crystal  symmetry  method  result
BeBr₄Tl₂  #11  r2SCAN+rVV10  mean Bader atomic volume of thallium 31.1 Å^3; mean Bader atomic volume of beryllium 2.1 Å^3; mean Bader atomic volume of bromine 35.9 Å^3
Ca₃Ni₂O₁₄Si₄  #15  r2SCAN+U  mean Bader atomic volume of calcium 12.2 Å^3; mean Bader atomic volume of nickel 7.6 Å^3; mean Bader atomic volume of silicon 2.8 Å^3; mean Bader atomic volume of oxygen 14.3 Å^3
Rb4YNp3S8  R-3m  r2SCAN+rVV10  mean Bader atomic volume of rubidium 27.6 Å^3; mean Bader atomic volume of yttrium 14.9 Å^3; mean Bader atomic volume of neptunium 21.4 Å^3; mean Bader atomic volume of sulfur 32.7 Å^3
CaY₃Zn₄  #123  r²SCAN  mean Bader atomic volume of calcium 14.4 Å^3; mean Bader atomic volume of yttrium 17.9 Å^3; mean Bader atomic volume of zinc 28.8 Å^3
PtS₃Se₄Y₈  #166  r²SCAN  mean Bader atomic volume of yttrium 15.7 Å^3; mean Bader atomic volume of platinum 35.1 Å^3; mean Bader atomic volume of selenium 31.9 Å^3; mean Bader atomic volume of sulfur 27.9 Å^3
Au₆HfY₂  #12  r²SCAN  mean Bader atomic volume of yttrium 14.1 Å^3; mean Bader atomic volume of hafnium 13.8 Å^3; mean Bader atomic volume of gold 23.5 Å^3
Mg2Ir2Ge  Immm  r²SCAN  mean Bader atomic volume of magnesium 5.9 Å^3; mean Bader atomic volume of iridium 28.4 Å^3; mean Bader atomic volume of germanium 16.6 Å^3
Rh4Pt3Cu  C2/m  r²SCAN  mean Bader atomic volume of rhodium 13.8 Å^3; mean Bader atomic volume of platinum 15.8 Å^3; mean Bader atomic volume of copper 10.2 Å^3
CoO₆PoSr₂  #14  r2SCAN+U  mean Bader atomic volume of strontium 16.1 Å^3; mean Bader atomic volume of cobalt 8.9 Å^3; mean Bader atomic volume of polonium 11.6 Å^3; mean Bader atomic volume of oxygen 13.5 Å^3
Cu₂SnTe₃  #43  r2SCAN+rVV10  mean Bader atomic volume of copper 17.0 Å^3; mean Bader atomic volume of tin 26.6 Å^3; mean Bader atomic volume of tellurium 36.3 Å^3
NiPt  #141  r²SCAN  mean Bader atomic volume of nickel 10.1 Å^3; mean Bader atomic volume of platinum 16.2 Å^3
ClFO₂S  #29  r2SCAN+rVV10  mean Bader atomic volume of sulfur 5.1 Å^3; mean Bader atomic volume of chlorine 29.4 Å^3; mean Bader atomic volume of oxygen 18.4 Å^3; mean Bader atomic volume of fluorine 15.3 Å^3
FrRu2O8  R-3m  r²SCAN  mean Bader atomic volume of francium 36.9 Å^3; mean Bader atomic volume of ruthenium 11.6 Å^3; mean Bader atomic volume of oxygen 18.2 Å^3
Na₂S₃Zn₂  #15  r²SCAN  mean Bader atomic volume of sodium 9.5 Å^3; mean Bader atomic volume of zinc 13.4 Å^3; mean Bader atomic volume of sulfur 32.1 Å^3
AgBi₂IrO₆  #146  r²SCAN  mean Bader atomic volume of silver 18.4 Å^3; mean Bader atomic volume of bismuth 17.7 Å^3; mean Bader atomic volume of iridium 12.2 Å^3; mean Bader atomic volume of oxygen 12.7 Å^3
Au₂CuInO₆  #15  r2SCAN+U+rVV10  mean Bader atomic volume of copper 10.2 Å^3; mean Bader atomic volume of gold 17.8 Å^3; mean Bader atomic volume of indium 12.2 Å^3; mean Bader atomic volume of oxygen 11.5 Å^3
Co₄Zn₉  #217  r²SCAN  mean Bader atomic volume of cobalt 11.6 Å^3; mean Bader atomic volume of zinc 13.6 Å^3
MnNiScSi₂  #119  r²SCAN  mean Bader atomic volume of scandium 11.2 Å^3; mean Bader atomic volume of manganese 12.3 Å^3; mean Bader atomic volume of nickel 14.2 Å^3; mean Bader atomic volume of silicon 17.6 Å^3
K₂O₆Rb₃Re  #12  r²SCAN  mean Bader atomic volume of rubidium 24.8 Å^3; mean Bader atomic volume of potassium 18.6 Å^3; mean Bader atomic volume of rhenium 8.9 Å^3; mean Bader atomic volume of oxygen 15.3 Å^3
scheelite-type sodium perrhenate  -  r²SCAN  mean Bader atomic volume of sodium 8.8 Å^3; mean Bader atomic volume of rhenium 10.4 Å^3; mean Bader atomic volume of oxygen 15.9 Å^3
bismuth chromite (BiCrO₃)  #167  r2SCAN+U  mean Bader atomic volume of bismuth 16.5 Å^3; mean Bader atomic volume of chromium 7.4 Å^3; mean Bader atomic volume of oxygen 11.3 Å^3
La2ScZrAs4  P2/m  r²SCAN  mean Bader atomic volume of lanthanum 22.2 Å^3; mean Bader atomic volume of scandium 11.7 Å^3; mean Bader atomic volume of zirconium 15.2 Å^3; mean Bader atomic volume of arsenic 31.3 Å^3
Fe₂I₈Sb  #8  r2SCAN+U+rVV10  mean Bader atomic volume of iron 15.0 Å^3; mean Bader atomic volume of antimony 23.4 Å^3; mean Bader atomic volume of iodine 48.0 Å^3
CoInAs  Pmn21  r²SCAN  mean Bader atomic volume of cobalt 13.4 Å^3; mean Bader atomic volume of indium 22.3 Å^3; mean Bader atomic volume of arsenic 21.2 Å^3
Ba₂Bi₄CdLi₃  #115  r2SCAN+rVV10  mean Bader atomic volume of lithium 4.0 Å^3; mean Bader atomic volume of barium 30.0 Å^3; mean Bader atomic volume of cadmium 26.0 Å^3; mean Bader atomic volume of bismuth 46.8 Å^3
S₃Sc₆SeSi₂  #12  r²SCAN  mean Bader atomic volume of scandium 11.1 Å^3; mean Bader atomic volume of silicon 28.8 Å^3; mean Bader atomic volume of selenium 28.1 Å^3; mean Bader atomic volume of sulfur 25.9 Å^3
CeCs₂O₈P₂  #164  r²SCAN  mean Bader atomic volume of cesium 36.9 Å^3; mean Bader atomic volume of cerium 16.1 Å^3; mean Bader atomic volume of phosphorus 2.8 Å^3; mean Bader atomic volume of oxygen 18.1 Å^3
Rb₃ScSe₆U₂  #12  r2SCAN+rVV10  mean Bader atomic volume of rubidium 28.2 Å^3; mean Bader atomic volume of scandium 11.5 Å^3; mean Bader atomic volume of uranium 22.8 Å^3; mean Bader atomic volume of selenium 37.3 Å^3
FeHf₃Pt₁₂  #123  r²SCAN  mean Bader atomic volume of hafnium 11.3 Å^3; mean Bader atomic volume of iron 9.9 Å^3; mean Bader atomic volume of platinum 17.3 Å^3
iridium monoboride (IrB)  #187  r²SCAN  mean Bader atomic volume of iridium 15.2 Å^3; mean Bader atomic volume of boron 6.4 Å^3
Pb2ThF8  C2/m  r2SCAN+rVV10  mean Bader atomic volume of lead 19.4 Å^3; mean Bader atomic volume of thorium 16.8 Å^3; mean Bader atomic volume of fluorine 13.1 Å^3
Cu₃La  #59  r²SCAN  mean Bader atomic volume of lanthanum 23.6 Å^3; mean Bader atomic volume of copper 16.7 Å^3